First-principles data

* Y17Al12 in #217: r2SCAN meta-GGA formation energy -0.31 eV per atom
* Ba2FeSe3 in Pnma: r2SCAN+rVV10 formation energy -1.73 eV per atom
* CaGa2Sb2 in #166: r2SCAN+rVV10 formation energy -0.54 eV per atom
* Er(OH)2Br in #11: r2SCAN+rVV10 formation energy -2.25 eV per atom
* Sc5Al4 in #193: r2SCAN meta-GGA formation energy -0.40 eV per atom
* La2LuS3 in P-3m1: r2SCAN meta-GGA formation energy -2.31 eV per atom
* ordered W0.25Mo0.75Fe2 in #160: r2SCAN meta-GGA formation energy 0.15 eV per atom
* La2In2Si in #63: r2SCAN meta-GGA formation energy -0.68 eV per atom
* Mg2HfAl5 in I4/mmm: r2SCAN meta-GGA formation energy -0.18 eV per atom
* orthopyroxene-type cobalt(II) metasilicate: r2SCAN+U formation energy -2.38 eV per atom
* SrPb2SnBr8 in #10: r2SCAN+rVV10 formation energy -1.29 eV per atom
* Ta2MnB2 in #71: r2SCAN meta-GGA formation energy -0.67 eV per atom
* Mg4PtZn3 in #123: r2SCAN meta-GGA formation energy -0.29 eV per atom
* Y4Zr2Sn3N3 in C2/c: r2SCAN meta-GGA formation energy -1.29 eV per atom
* ordered MgSiAs0.5P1.5 in #5: r2SCAN meta-GGA formation energy -0.50 eV per atom
* BaMg4Zn4 in #137: r2SCAN meta-GGA formation energy -0.12 eV per atom
* Li4PbCu3F12 in Im-3: r2SCAN meta-GGA formation energy -2.50 eV per atom
* SrLaGe2 in #26: r2SCAN meta-GGA formation energy -0.79 eV per atom
* Nb3Mo13 in #221: r2SCAN meta-GGA formation energy -0.07 eV per atom
* LaPt2SnSi in P4/nmm: r2SCAN meta-GGA formation energy -1.09 eV per atom
* SrZn2Bi2 in #69: r2SCAN+rVV10 formation energy -0.34 eV per atom
* Ti2FeRu2Rh3B2 in #55: r2SCAN meta-GGA formation energy -0.62 eV per atom
* MnNi12Sn3 in P4/mmm: r2SCAN meta-GGA formation energy -0.13 eV per atom
* BaAg2Al3 in C2/m: r2SCAN meta-GGA formation energy -0.19 eV per atom